Calculated properties

Crystal, System, Method, Remark, Result
interstitial H2O (molecular or as 2 OH) in a-In-Ga-Zn-O with In:Ga:Zn = 4:2:3, "at a site beside a void where it rests at charge 0 as two hydroxyls, with O bonded to Zn at 2.00 Å, In at 2.28 Å, In at 2.30 Å, and O bonded to Ga at 1.92 Å, In at 2.25 Å, Fermi level at the conduction band minimum, against water vapour", HSE06 (relaxed in HSE06), "a learned potential made the glass; not checked against measurements, and a related check on crystals missed; without dispersion; one site in one model", formation energy (charge 0) -1.36 eV
SiI2CH2CHCH2 adsorbed on Si-terminated CoSi2(111), -, rev-vdW-DF2, this method missed its lab check, "formation energy (against CH4(g), SiH4(g), HI(g) and H2(g)) -0.27 eV"
interstitial O in amorphous In-Ga-Zn oxide (In:Ga:Zn = 3:2:1), "at a site where it rests at charge 0 as a peroxide ion, with O bonded to Ga at 1.94 Å, Ga at 2.00 Å, and O bonded to Zn at 1.97 Å, Zn at 2.35 Å, Fermi level at the conduction band minimum, against ½O2", DD-PBE0, "a learned potential made the glass; not checked against measurements, and a related check on crystals missed; a single hole may be bound too weakly; one site in one model", formation energy (charge -1) 0.11 eV
NBN adsorbed on the Ir (111) facet, -, RPBE//rev-vdW-DF2, the same calculation in rev-vdW-DF2 missed its lab check, "formation energy (against NH3(g), BH3(g) and H2(g)) 1.40 eV"
CH2C(O)CHCCH adsorbed on Al/Ir-terminated IrAl(110), -, r2SCAN+rVV10//rev-vdW-DF2, the same calculation in rev-vdW-DF2 missed its lab check, "formation energy (against CH4(g), H2O(g) and H2(g)) 5.55 eV"
interstitial H near the interface of Al2O3 on As-terminated In0.5Ga0.5As(001), "1.3 Å into the In0.5Ga0.5As from interface 2, the lower As-terminated (001) face of In0.5Ga0.5As against Al2O3, bonded to 1 As at charge +1, bonded to 1 As at charge -1, Fermi level at the VBM of In0.5Ga0.5As, against H2 molecules", HSE, one site in one model; not checked against measurements, formation energy (charge +1) -0.66 eV
H_i in a-In-Ga-O (In:Ga = 1:5), "mean across sites, EF at CBM, reservoir ½H2", r²SCAN, "a learned potential made the glass; not checked against measurements; some of its traps are shallow in r2SCAN, and may ionise in a larger cell", formation energy (charge -1) 0.74 eV
CH3C(CH2)C(CH3)CH3 adsorbed on the Ru (10-15) facet, -, optB88-vdW//rev-vdW-DF2, the same calculation in rev-vdW-DF2 missed its lab check, formation energy (against CH4(g) and H2(g)) 2.65 eV
B2 on the Ni/Si-terminated (111) surface of NiSi, -, rev-vdW-DF2, this method missed its lab check, formation energy (against BH3(g) and H2(g)) -1.26 eV
interstitial O near the interface of amorphous HfO2 on amorphous SiO2, "2.2 Å into the amorphous SiO2 from interface 2, bonded to 1 O + 1 Si at charge 0, bonded to 1 Hf + 1 Si at charge -2, Fermi level at the VBM of amorphous HfO2, against O2 molecules", HSE, one site in one model; includes a wider rearrangement of the stack; the defect moves or rebonds away from this site; not converged with the cell's size; not checked against measurements, formation energy (charge -1) 2.87 eV
BOC(CH3)(CHC(CH3)(O)) adsorbed on Rh(211), -, rev-vdW-DF2, this method missed its lab check, "formation energy (against BH3(g), H2O(g), CH4(g) and H2(g)) 1.00 eV"
interstitial H2 molecule in amorphous In-Ga-Zn oxide (In:Ga:Zn = 1:2:1), "mean over positions adjacent to cavities, electron chemical potential at the CBM, measured from H2 gas", HISS, a learned potential made the glass; not checked against measurements, "formation energy (charge 0, where H2 stays whole) 0.15 eV"
interstitial oxygen in amorphous indium gallium zinc oxide (In:Ga:Zn = 2:3:1), "at a site where it rests at charge 0 as a peroxide ion, with O bonded to In at 2.13 Å, In at 2.19 Å, and O bonded to Ga at 2.00 Å, Zn at 2.01 Å, Fermi level at the conduction band minimum, against ½O2", HSE, "a learned potential made the glass; not checked against measurements, and a related check on crystals missed; a single hole may be bound too weakly; one site in one model", formation energy (charge -1) 0.92 eV
Ni(CH3CH(CH2)NCHCHNCH(CH3)CH3)(iPr-dad) adsorbed on Ni-terminated δ-Ni2Si(100) (axes b < a < c), "iPr-dad: 1,4-diisopropyl-1,4-diazabutadiene", rev-vdW-DF2, this method missed its lab check, "formation energy (against Ni(s), CH4(g), NH3(g) and H2(g)) 12.91 eV"
interstitial oxygen in amorphous indium gallium zinc oxide (In:Ga:Zn = 10:1:1), "site with a peroxide local minimum at q = 0, O–cation distances 2.09 Å (In) and 2.24 Å (In) at one end, 2.06 Å (Zn) and 2.14 Å (In) at the other, EF = E_VBM + Eg, w.r.t. ½O2", DD-PBE0, "a learned potential made the glass; not checked against measurements, and a related check on crystals missed; a single hole may be bound too weakly; one site in one model; a lower form of another sort isn't counted", formation energy (charge -1) 0.26 eV
interstitial chlorine in amorphous indium gallium zinc oxide (In:Ga:Zn = 5:1:3), "at a site where it rests at charge -1 as a chloride ion, with Cl bonded to Zn at 2.54 Å, Zn at 2.54 Å, Zn at 2.62 Å, In at 2.93 Å, Fermi level at the conduction band minimum, against ½Cl2", HSE06 (relaxed in HSE06), a learned potential made the glass; not checked against measurements; one site in one model, formation energy (charge -1) -0.85 eV
S vacancy near the interface of amorphous HfO2 on single-layer WS2, "1.5 Å into the monolayer WS2 from interface 2, at a site bonded to 3 W, Fermi level at the VBM of monolayer WS2, against orthorhombic S8", r2SCAN+rVV10, one site in one model; not checked against measurements, formation energy (charge 0) 3.18 eV; formation energy (charge -1) 4.53 eV; formation energy (charge -2) 6.46 eV
one Cl atom replacing one O atom in amorphous In-Zn oxide (In:Zn atomic ratio 2:1), "n-type limit (EF at the CBM), ½Cl2 and ½O2 reservoirs, O site with pre-defect bonds to In of 2.10, 2.18, 2.26 and 2.26 Å", HSE, "a learned potential made the glass; not checked against measurements; one site in one model; the ion has left its site, so it's more like an interstitial near a neutral vacancy", formation energy (charge -1) 2.77 eV
interstitial C near the interface of SiO2 with the ±c faces of 4H-SiC, "2.4 Å into the 4H-SiC from interface 2, the C face, (000-1), of 4H-SiC against SiO2, bonded to 2 C at charge +2, bonded to 2 C + 2 Si at charge -2, Fermi level at the VBM of 4H-SiC, against graphite", r²SCAN, one site in one model; not checked against measurements, formation energy (charge +2) 1.39 eV; formation energy (charge +1) 2.14 eV; formation energy (charge 0) 3.19 eV; formation energy (charge -1) 5.55 eV; formation energy (charge -2) 8.41 eV
"CHCHCHCH(ads) on Si-terminated TiSi2(111), C54 phase", -, r2SCAN+rVV10//rev-vdW-DF2, the same calculation in rev-vdW-DF2 missed its lab check, formation energy (against CH4(g) and H2(g)) 4.81 eV
MoCp(CO)(NO) adsorbed on Mo(111), -, RPBE//rev-vdW-DF2, the same calculation in rev-vdW-DF2 missed its lab check, "formation energy (against Mo(s), CH4(g), H2O(g), NH3(g) and H2(g)) 7.96 eV"
O vacancy near the interfaces of HfO2 over SiO2 on Si(001), "2.7 Å into the amorphous HfO2 from interface 2, the first interface of SiO2 with HfO2, at a site bonded to 3 Hf, Fermi level at the VBM of Si, against O2 molecules", HSE, one site in one model; not checked against measurements, formation energy (charge +1) 5.83 eV; formation energy (charge 0) 6.61 eV
ring-closed CCCCHCH adsorbed on the aluminum-terminated (100) face of RuAl, -, RPBE//rev-vdW-DF2, the same calculation in rev-vdW-DF2 missed its lab check, formation energy (against CH4(g) and H2(g)) 8.34 eV
one F atom replacing one O atom in amorphous In-Ga oxide (In:Ga atomic ratio 1:2), "threefold O site in the pristine host with Ga at 1.84 Å and In at 2.11 and 2.19 Å, EF = EC, ½F2 and ½O2 as references", r²SCAN, a learned potential made the glass; not checked against measurements; one site in one model, formation energy (charge +1) -0.54 eV; formation energy (charge -1) 0.35 eV